Computed values

Ir(111) (clean surface), surface Ir atom (bonded to 9 Ir, and to Br of the adsorbate; 0.1 Å above the adsorbate-free surface's top heavy atom; one of 3 alike) beside intact adsorbed SiBr4, coverage 0.98 per nm² / RPBE ΔSCF on r²SCAN+rVV10 geometries (remark: its lab check passed, but had no case like this; at best metastable, as a reacted form is lower) / Ir 4f7/2 binding energy (referenced to the Fermi level, calibrated to one measured line) 60.61 eV / iridium 4f7/2 core-electron binding energy shift (ΔCEBE) from the same level in the substrate -0.20 eV